According to HLE17, MgGa₂GeO₆ in R3 (using the MgGa₂SnO₆ cell parameters) has an electron effective mass of 0.28 m_0.
According to DFT (PBEsol), Mg₃MnO₄ in Pmmm has an electron effective mass of 0.34 m_0.
According to DFT-LDA, tetragonal potassium metaniobate ([110], [001] shear strain component = +5.4%) (remark: doubtful: the cells may differ in a second way, such as a distortion that only some of them made, so their differences needn't come from the stated change) has an electron effective mass of 0.42 m_0.
At the optB88-vdW level, HfGeSi2O8 in P3 shows an electron effective mass of 0.92 m_0.
According to HLE16, monoclinic Ba₂BiTaO₆ (+3% (010) biaxial strain, out-of-plane dimension fixed) (remark: doubtful) has an electron effective mass of 0.62 m_0.
At the DFT (PBEsol) level, CdZn₄S₂Te₃ in Cm shows an electron effective mass of 0.10 m_0.
According to DFT (PBEsol), Ga₂Al₄N₃P₃ in Cm ((100) biaxial strain, ε = +1%) (remark: doubtful: the gap is so narrow that the bands may be inverted) has an electron effective mass of 0.28 m_0.
At the MVS level, Ruddlesden-Popper Sr2SnO4 in I4/mmm shows an electron effective mass of 0.37 m_0.
At the r2SCAN+rVV10 level, Ge₂H₄O₂SSe in Pc shows an electron effective mass of 0.73 m_0.
At the TPSS level, Cs₄RbKSb₂ in P-6m2 shows an electron effective mass of 0.17 m_0.
According to mBJ, Cs₂YBiS₄ in P2/m has an electron effective mass of 0.48 m_0.
At the r2SCAN+rVV10 level, Pb₂Cd₄SSe₅ in P3m1 shows an electron effective mass of 0.22 m_0.